Calculated properties

Within rigid-ion Morse (force field), hexagonal O5Sc2Zn2 [No. 194] (under biaxial strain of -0.75% in the (11-20) plane) is found to have a strain-induced change in total energy of 0.841 meV atom⁻¹ and a mean in-plane stress σ∥ (positive = tensile) of -1.427 GPa. Within PBEsol, orthorhombic GeO6Si2 [No. 21] (under biaxial strain of +1.6% in the (001) plane) is found to have a strain-induced change in total energy of 2.586 meV atom⁻¹ and a mean in-plane stress σ∥ (positive = tensile) of 1.862 GPa. Within PBEsol, cubic N2O6Zn [No. 205] (ε_[111] = -1.5%, uniaxial) is found to have a strain-induced change in total energy of 0.626 meV atom⁻¹ and a uniaxial stress σ (positive in tension) of -0.830 GPa. Within MACE-MPA-0+D3(BJ) (machine-learned potential), orthorhombic Mo2S3Te [No. 44] (under biaxial strain of +2.25% in the (010) plane) is found to have a strain-induced change in total energy of 15.12 meV atom⁻¹ and a mean in-plane stress σ∥ (positive = tensile) of 5.123 GPa.